Computed values

[r2SCAN+SOC] hexagonal TiVInC [P-6m2]: ΔE_f = -0.6 eV atom⁻¹